Computed values

ZrO2 (space group Pca21), polar orthorhombic structure, axes b < c < a, in tension along [001], other stresses relaxed by HSE06 on r2SCAN geometries (remark: the same calculation in r2SCAN missed its lab check; the functionals may not fail in the same way) → tensile σ_ideal (estimated at r2SCAN ε_peak) 22.8 GPa
non-defective Ga–O bond near the interface of amorphous SiO2 on the β-Ga2O3(-201) surface, 0.0 Å into the β-Ga2O3 from interface 1, total charge 0, reaction: Ga-O + H2O → Ga-OH + H-O by HSE06 hybrid DFT (remark: one path at one site in one model; the bonds that change differ from those named; not checked against measurements) → forward energy barrier 0.34 eV, energy of the transition state relative to the final state 0.81 eV, reaction energy (negative = exothermic) -0.48 eV
GaMe3 adsorbed on α-cristobalite SiO2(101) with 4.9 Si-H per nm², associative (non-dissociative) adsorption at 0.61 nm⁻² by ωB97M-V//r2SCAN+rVV10 (remark: not checked against measurements) → Ead (negative values indicate attraction to the surface) -0.51 eV
elementary step Mo((CH3)3CN)2(N(CH3)2)2(ads) → Mo((CH3)3CN)(N(CH3)2)2(ads) + (CH3)3CN(ads) on CH3-precovered Mo(110) (5.7 CH3 nm⁻²), slab cell with a surface area of 1.75 nm² by RPBE//rev-vdW-DF2 (remark: getting through the layer probably has a higher barrier; the reactant is unbound in this method, so this means little) → activation energy from the adsorbed reactant 4.44 eV
amorphous phase of LaAlO3, one H2 molecule, at one cell's bottleneck, in a ring of 2 Al, 4 La and 6 O atoms, centred 1.61 Å from the nearest atom of the undisturbed glass, closest contact H to O 1.61 Å by rev-vdW-DF2 on r2SCAN+rVV10 geometries (remark: not checked against measurements; a learned potential made the glass; bonds of the glass change; for the intact gas, which may also react with the glass) → activation energy for permeation, from the gas phase to the top of the easiest path through the glass 1.50 eV, energy barrier for diffusion along the easiest path through the glass (highest point minus lowest-energy site) 1.47 eV
the gas-phase oxygen transfer Pt(CH2CHCH2)2 + N2O → PtO(CH2CHCH2)2 + N2 by ωB97M-V//ωB97X-D3(BJ) → Eckart transmission coefficient for the highest-energy transition state at 100 °C 1.3, Eckart transmission coefficient for the highest-energy transition state at 200 °C 1.2, Eckart transmission coefficient for the highest-energy transition state at 300 °C 1.1, Eckart transmission coefficient for the highest-energy transition state at 400 °C 1.1
2H-MoTe2 (P63/mmc) with Sn on 4.17% of the Mo sites (5.4×10²⁰ cm⁻³), bulk layered crystal, periodic array of neutral dopants, at the undoped r2SCAN+rVV10 lattice, no spin-orbit coupling by LAK on r2SCAN+rVV10 geometries (remark: not checked against measurements; one dopant per cell can't show mixed charge states) → no. of free carriers per dopant (host conduction or valence band) 0.00
reaction SiH3CH3* → SiH2CH3* + H* on Ni-terminated δ-Ni2Si(100) (axes b < a < c) precovered with 7.6 CH3 per nm², slab cell with a surface area of 1.05 nm² by harmonic transition-state theory on rev-vdW-DF2 (remark: this method missed its lab check on clean surfaces' barriers; the surface itself rearranges; the layer rearranges into a higher form than its reference, and a lower one may exist; the search may have missed a lower arrangement of the layer; getting through the layer probably has a higher barrier) → log10 kb (s⁻¹ per site, unit coverages) at 300 °C 10.2
HfO2/SiO2/Si(001), added P atom (bonded to 1 O at 1.63 Å and 2 Si at 2.31 Å; 0.4 Å into the Si from the Si/SiO2 interface at the channel's lower face) at a Si dangling bond (backed by two Si and one O) with P in place of the Si (charge 0; 0.4 Å into the Si from the Si/SiO2 interface at the channel's lower face) in a stack by r2SCAN ΔSCF on HSE06 geometries (remark: atoms' shifts narrowly missed their lab check; one small model of the interface) → P 2p3/2 peak position in binding energy (zero at the Si VBM, one-point experimental calibration) 129.79 eV
bare CoSi2(111), ending in a Si-Co-Si trilayer, ordered monolayer of the thiol C10H5F17S (R-SH → RS* + ½ H2, R = 1H,1H,2H,2H-perfluorodecyl), grafting density 2.34 molecules/nm², 2 per simulation cell by r2SCAN+rVV10 on rev-vdW-DF2 geometries (remark: not checked against measurements) → grafting energy per molecule from the vapour onto the ungrafted surface (favourable when negative) -2.37 eV, work function Φ of the uncoated substrate 5.34 eV
gaseous Si(CH2Ph)F3, name: (benzyl)trifluorosilane by binary-encounter-Bethe (BEB) theory on Hartree-Fock orbitals with an ωB97M-V threshold (remark: this method missed its lab check) → maximum total ionisation cross section by electron impact 18.8 Å²
extra H atom at an interstitial site near the amorphous La2O3/amorphous SiO2 interface, z = 4.2 Å into a-SiO2 (z = 0 at interface 1), nearest bonded atoms 1 O at q = +1 and 1 Si at q = -1, εF = ε_VBM of a-La2O3, μ set by molecular H2 by HISS (remark: one site in one model; its depth differs with its charge; not checked against measurements) → E_f (q = -1) 4.78 eV
the reaction SiICH3* → CH3* + SiI* on Si-terminated HfSi(210) (axes b < c < a) by rev-vdW-DF2 (remark: not checked against measurements) → ΔE of reaction with adsorbates at infinite separation 0.70 eV
2H-MoTe2 (P63/mmc) with O on 2.08% of the Te sites (5.4×10²⁰ cm⁻³), bulk layered crystal, periodic array of neutral dopants, at the undoped r2SCAN+rVV10 lattice, no spin-orbit coupling by LAK on r2SCAN+rVV10 geometries (remark: not checked against measurements) → EV(doped) − EV(undoped) with the host cores aligned 0.065 eV, fraction of spectral weight preserved at the valence band edge 91 %, oxygen character of the valence band edge 1.8 %, CBM energy of the doped crystal relative to the pristine CBM, after alignment at the host cores 0.039 eV, spectral weight PKm(k) of the conduction band edge state 92 %, percentage contribution of oxygen to the conduction band minimum (CBM) 0.3 %
gas-phase silylation Ni(tmeda)Cl2 + SiH4 → Ni(tmeda)(SiH3)Cl + HCl, tmeda: tetramethylethylenediamine by ωB97X-D3(BJ) → S(products) − S(reactants) at 298 K and 1 bar -15.1 J/(mol K), ΔZPE_rxn 0.0 kJ/mol
wurtzite AlN (space group P6_3mc), S_{N}–Ti_{Al} complex, charge 0, spin 1, about C3v symmetry, nucleus: Al with 4 N at 1.86 to 1.94 Å, 2.72 Å from the atom with the most spin, mean of 3 alike by DD-PBE0 on HSE06 geometries (remark: the isotropic part lacks core polarization) → ²⁷Al isotropic hyperfine coupling constant 1.94 MHz, ²⁷Al dipolar hyperfine coupling b (A∥ = a_iso + 2b) 0.65 MHz